DFT results

r²SCAN gives Sc5GeS5 (C2/m) a cell length a of 11.77 Å, a lattice parameter b of 5.258 Å and a c lattice constant of 7.434 Å.
PBEsol predicts that the Fe-Co-Ni compound Fe5Co2Ni (I4/mmm) has a cell length a of 5.613 Å and a c lattice constant of 5.605 Å.
HSE06 predicts that a two-dimensional crystal of ScLuS2Br2 has a cell length a of 3.862 Å, a lattice parameter b of 5.184 Å and a vertical height h between the lowest and highest atoms of 5.988 Å.
r²SCAN predicts that platinum substituting for magnesium (Pt_Mg) in cubic magnesium silicide (1 out of 16) has a cell length a of 6.270 Å, a ⟨dNN⟩ (dopant site, 4-fold coordination) of 2.606 Å and a change in average atomic volume of -2.709 %.